Computed values

Crystal	Space group	Method	Result
Rb2EuGaSi4O12	C2/c	r²SCAN	electron DOS effective mass 22 m_0; effective DOS Nc (T = 300 K) 2.6e+21 cm⁻³; energy of the next same-spin conduction band above the lowest conduction band 0.00 eV; energy separation to the opposite-spin conduction band minimum 3.63 eV; m*_DOS,h 17 m_0; effective density of states for holes at T = 300 K 1.7e+21 cm⁻³
Tl2ZrBr5F	I4mm	r²SCAN+rVV10	electron DOS effective mass 1.8 m_0; effective DOS Nc (T = 300 K) 6e+19 cm⁻³; energy separation between the two lowest conduction bands 0.61 eV; mh 1.0 m_0; m*_DOS,h 3.0 m_0; effective density of states for holes at T = 300 K 1.3e+20 cm⁻³
Tl2UBr5Cl	I4mm	r²SCAN+rVV10	electron DOS effective mass 9.3 m_0; effective DOS Nc (T = 300 K) 7.1e+20 cm⁻³; energy of the next same-spin conduction band above the lowest conduction band 0.11 eV; m*_DOS,h 22 m_0; effective density of states for holes at T = 300 K 2.7e+21 cm⁻³; energy separation to the next valence band of the same spin 0.22 eV
C6H6N2O3	P-1	r²SCAN+rVV10	electron DOS effective mass 7.2 m_0; effective DOS Nc (T = 300 K) 4.8e+20 cm⁻³; energy separation between the two lowest conduction bands 0.28 eV; mh 18 m_0; m*_DOS,h 15 m_0; effective density of states for holes at T = 300 K 1.4e+21 cm⁻³
AlGeTe	R-3m	r²SCAN+rVV10	electron DOS effective mass 0.13 m_0; effective DOS Nc (T = 300 K) 1.1e+18 cm⁻³; energy separation between the two lowest conduction bands 1.17 eV; mh 0.34 m_0; m*_DOS,h 0.53 m_0; effective density of states for holes at T = 300 K 9.7e+18 cm⁻³
Na2Pb3ThSe6	C2/m	r²SCAN+rVV10	electron DOS effective mass 0.34 m_0; effective DOS Nc (T = 300 K) 5e+18 cm⁻³; energy separation between the two lowest conduction bands 0.42 eV; mh 0.50 m_0; m*_DOS,h 0.48 m_0; effective density of states for holes at T = 300 K 8.4e+18 cm⁻³
C6H9NO7S	P-1	r²SCAN+rVV10	electron DOS effective mass 11 m_0; effective DOS Nc (T = 300 K) 8.6e+20 cm⁻³; energy separation between the two lowest conduction bands 0.05 eV; mh 11 m_0; m*_DOS,h 10 m_0; effective density of states for holes at T = 300 K 7.9e+20 cm⁻³
double perovskite NaLa2TaO6	-	r²SCAN	electron DOS effective mass 3.8 m_0; effective DOS Nc (T = 300 K) 1.9e+20 cm⁻³; energy separation between the two lowest conduction bands 0.00 eV; mh 4.7 m_0; m*_DOS,h 10 m_0; effective density of states for holes at T = 300 K 8.4e+20 cm⁻³
PaOAt2	R3m	r²SCAN+rVV10	electron DOS effective mass 1.1 m_0; effective DOS Nc (T = 300 K) 3e+19 cm⁻³; energy of the next same-spin conduction band above the lowest conduction band 0.18 eV; energy separation to the opposite-spin conduction band minimum 0.19 eV; mh 0.49 m_0; m*_DOS,h 1.2 m_0
Cs3SbCl2F6	C2/m	r²SCAN	electron DOS effective mass 1.2 m_0; effective DOS Nc (T = 300 K) 3.3e+19 cm⁻³; energy separation between the two lowest conduction bands 1.83 eV; mh 11 m_0; m*_DOS,h 15 m_0; effective density of states for holes at T = 300 K 1.4e+21 cm⁻³
RbFeCr2O8	Pnma	r²SCAN+U	electron DOS effective mass 17 m_0; effective DOS Nc (T = 300 K) 1.8e+21 cm⁻³; energy of the next same-spin conduction band above the lowest conduction band 0.00 eV; mh 8.6 m_0; m*_DOS,h 7.9 m_0; effective density of states for holes at T = 300 K 5.6e+20 cm⁻³
cobalt disulfide	Pnma	r²SCAN	electron DOS effective mass 3.2 m_0; effective DOS Nc (T = 300 K) 1.4e+20 cm⁻³; energy separation between the two lowest conduction bands 0.00 eV; mh 3.0 m_0; m*_DOS,h 4.8 m_0; effective density of states for holes at T = 300 K 2.7e+20 cm⁻³
Y2ScIn3Se6	C2/m	r²SCAN+rVV10	electron DOS effective mass 3.4 m_0; effective DOS Nc (T = 300 K) 1.6e+20 cm⁻³; energy separation between the two lowest conduction bands 0.03 eV; mh 0.23 m_0; m*_DOS,h 0.26 m_0; effective density of states for holes at T = 300 K 3.3e+18 cm⁻³
Li2MnGeO4	Pmn21	r²SCAN+U	electron DOS effective mass 0.45 m_0; effective DOS Nc (T = 300 K) 7.5e+18 cm⁻³; energy of the next same-spin conduction band above the lowest conduction band 2.19 eV; mh 19 m_0; m*_DOS,h 18 m_0; effective density of states for holes at T = 300 K 2e+21 cm⁻³
Fe5O7	Cm	r²SCAN+U	electron DOS effective mass 4.1 m_0; effective DOS Nc (T = 300 K) 2.1e+20 cm⁻³; energy of the next same-spin conduction band above the lowest conduction band 0.18 eV; energy separation to the opposite-spin conduction band minimum 0.06 eV; mh 7.8 m_0; m*_DOS,h 9.3 m_0
C12H8O4N2	P-1	r²SCAN+rVV10	electron DOS effective mass 1.6 m_0; effective DOS Nc (T = 300 K) 5.2e+19 cm⁻³; energy separation between the two lowest conduction bands 0.92 eV; mh 5.5 m_0; m*_DOS,h 7.9 m_0; effective density of states for holes at T = 300 K 5.6e+20 cm⁻³
K2MgPu3O12	P-1	r²SCAN	electron DOS effective mass 6.9 m_0; effective DOS Nc (T = 300 K) 4.6e+20 cm⁻³; energy of the next same-spin conduction band above the lowest conduction band 0.11 eV; energy separation to the opposite-spin conduction band minimum 0.06 eV; mh 29 m_0; m*_DOS,h 13 m_0
La2AgInSe5	Cmc21	r²SCAN+rVV10	electron DOS effective mass 0.34 m_0; effective DOS Nc (T = 300 K) 5e+18 cm⁻³; energy separation between the two lowest conduction bands 0.34 eV; mh 1.2 m_0; m*_DOS,h 2.2 m_0; effective density of states for holes at T = 300 K 8.4e+19 cm⁻³
Rb3Co2H9	P63/mmc	r²SCAN	electron DOS effective mass 4.1 m_0; effective DOS Nc (T = 300 K) 2e+20 cm⁻³; energy separation between the two lowest conduction bands 0.16 eV; m*_DOS,h 30 m_0; effective density of states for holes at T = 300 K 4.1e+21 cm⁻³; energy separation ΔE to the next valence band 0.00 eV
Cs2KYAs2	Ibam	r²SCAN+rVV10	electron DOS effective mass 0.47 m_0; effective DOS Nc (T = 300 K) 8e+18 cm⁻³; energy separation between the two lowest conduction bands 0.00 eV; mh 1.3 m_0; m*_DOS,h 2.4 m_0; effective density of states for holes at T = 300 K 9.4e+19 cm⁻³
La2Si4CN6	Pnma	r²SCAN	electron DOS effective mass 1.8 m_0; effective DOS Nc (T = 300 K) 6.2e+19 cm⁻³; energy separation between the two lowest conduction bands 0.00 eV; mh 1.9 m_0; m*_DOS,h 2.0 m_0; effective density of states for holes at T = 300 K 7.1e+19 cm⁻³
CsTl2NbS4	I-42m	r²SCAN+rVV10	electron DOS effective mass 3.3 m_0; effective DOS Nc (T = 300 K) 1.5e+20 cm⁻³; energy separation between the two lowest conduction bands 0.00 eV; mh 0.79 m_0; m*_DOS,h 1.6 m_0; effective density of states for holes at T = 300 K 5.1e+19 cm⁻³
Ra2AmTaO6	I4/m	r²SCAN	electron DOS effective mass 2.2 m_0; effective DOS Nc (T = 300 K) 8.3e+19 cm⁻³; energy of the next same-spin conduction band above the lowest conduction band 1.70 eV; energy separation to the opposite-spin conduction band minimum 1.47 eV; mh 3.1 m_0; m*_DOS,h 4.7 m_0
YNbO4	I41/amd	r²SCAN	electron DOS effective mass 1.1 m_0; effective DOS Nc (T = 300 K) 2.7e+19 cm⁻³; energy separation between the two lowest conduction bands 0.34 eV; mh 3.0 m_0; m*_DOS,h 4.4 m_0; effective density of states for holes at T = 300 K 2.3e+20 cm⁻³
lithium gallium oxide	Pna21	r²SCAN	electron DOS effective mass 0.42 m_0; effective DOS Nc (T = 300 K) 6.8e+18 cm⁻³; energy separation between the two lowest conduction bands 3.13 eV; mh 1.9 m_0; m*_DOS,h 2.4 m_0; effective density of states for holes at T = 300 K 9.6e+19 cm⁻³
CsV(PO4)2	C2/m	r²SCAN	electron DOS effective mass 3.8 m_0; effective DOS Nc (T = 300 K) 1.9e+20 cm⁻³; energy separation between the two lowest conduction bands 0.09 eV; mh 4.0 m_0; m*_DOS,h 5.7 m_0; effective density of states for holes at T = 300 K 3.4e+20 cm⁻³
Ba2MnO4	Pnma	r²SCAN+U	electron DOS effective mass 5.8 m_0; effective DOS Nc (T = 300 K) 3.5e+20 cm⁻³; energy of the next same-spin conduction band above the lowest conduction band 0.00 eV; mh 21 m_0; m*_DOS,h 15 m_0; effective density of states for holes at T = 300 K 1.5e+21 cm⁻³
Sr3SnAt2	Immm	r²SCAN+rVV10	electron DOS effective mass 0.36 m_0; effective DOS Nc (T = 300 K) 5.4e+18 cm⁻³; energy separation between the two lowest conduction bands 0.85 eV; mh 0.34 m_0; m*_DOS,h 0.62 m_0; effective density of states for holes at T = 300 K 1.2e+19 cm⁻³
Er2CuB4O10	P21/c	r²SCAN	electron DOS effective mass 10 m_0; effective DOS Nc (T = 300 K) 8.2e+20 cm⁻³; energy of the next same-spin conduction band above the lowest conduction band 0.00 eV; energy separation to the opposite-spin conduction band minimum 3.62 eV; mh 37 m_0; m*_DOS,h 13 m_0
Tl3LaPu2S6	C2/m	r²SCAN+rVV10	electron DOS effective mass 15 m_0; effective DOS Nc (T = 300 K) 1.4e+21 cm⁻³; energy of the next same-spin conduction band above the lowest conduction band 0.00 eV; m*_DOS,h 20 m_0; effective density of states for holes at T = 300 K 2.3e+21 cm⁻³; energy separation to the next valence band of the same spin 0.00 eV
Na3Ti2VSe6	C2/m	r²SCAN	electron DOS effective mass 1.8 m_0; effective DOS Nc (T = 300 K) 6.1e+19 cm⁻³; energy of the next same-spin conduction band above the lowest conduction band 0.21 eV; energy separation to the opposite-spin conduction band minimum 0.20 eV; mh 2.1 m_0; m*_DOS,h 1.1 m_0
Co3V(PO4)4	Pm	r²SCAN+U	electron DOS effective mass 7.7 m_0; effective DOS Nc (T = 300 K) 5.3e+20 cm⁻³; energy of the next same-spin conduction band above the lowest conduction band 0.11 eV; energy separation to the opposite-spin conduction band minimum 0.03 eV; mh 13 m_0; m*_DOS,h 8.5 m_0